DFT results

| crystal | space group | case | functional | remark | result | observed |
|---|---|---|---|---|---|---|
| Mg2LaSbO6 | R3, #146 | - | WC | - | direction-averaged hole mass mh (harmonic mean) 2.393 m0 | - |
| Cs2PbHfSe4 | P2/m | - | GGA-PBEsol | - | direction-averaged hole mass mh (harmonic mean) 0.345 m0; shear modulus (VRH average) 21.77 GPa; modulus of elasticity (Hill average) 54.72 GPa; isotropic Poisson ratio (VRH) 0.257; longitudinal sound speed in the polycrystalline material 3.212 km/s | - |
| Cd2PbSe2Te | P3m1 | - | r²SCAN | - | direction-averaged hole mass mh (harmonic mean) 0.459 m0; median optical transition energy E_med 4.125 eV | - |
| C14H22CuN4 | P-1, #2 | at 0.5 GPa | rVV10 | doubtful: the cell isn't fully relaxed | direction-averaged hole mass mh (harmonic mean) 6.314 m0; maximum local spin moment 0.550 μ_B | - |
| IrBiSe | P213, #198 | -1.6% uniaxial strain along [111] | GGA-PBEsol | - | direction-averaged hole mass mh (harmonic mean) 0.331 m0; elastic strain energy 2.787 meV atom⁻¹; uniaxial stress (tension positive) -2.624 GPa | - |
| C12H12N2Te2 | P-1, #2 | +3% uniaxial strain along [001] | r2SCAN+rVV10 | - | direction-averaged hole mass mh (harmonic mean) 1.360 m0; elastic strain energy 0.280 meV atom⁻¹; uniaxial stress (tension positive) 0.285 GPa | - |
| Al5Ga2P6As | R3m | - | GGA-PBEsol | - | direction-averaged hole mass mh (harmonic mean) 0.368 m0 | - |
| BeCd4Se3Te2 | Imm2, #44 | - | GGA-PBEsol | - | direction-averaged hole mass mh (harmonic mean) 0.165 m0 | - |
| Pb2SnZnS4 | Pm | at 4 GPa | r²SCAN | - | direction-averaged hole mass mh (harmonic mean) 0.452 m0 | - |
| Pb4GeSe3Te2 | R-3m, #166 | on the lattice of Pb4SnSe3Te2 | HSE | doubtful | direction-averaged hole mass mh (harmonic mean) 0.137 m0 | - |
| ZnTe | P6422 | -1% biaxial strain in the (10-10) plane | r²SCAN | - | direction-averaged hole mass mh (harmonic mean) 0.194 m0; elastic strain energy 1.937 meV atom⁻¹; average in-plane normal stress (+ tensile, − compressive) -1.157 GPa | unstrained ZnTe (zincblende, F-43m): hole mass 0.6 m_e |
| Bi2CN2O2 | P-3m1 | - | rMGGAC | - | direction-averaged hole mass mh (harmonic mean) 0.983 m0 | - |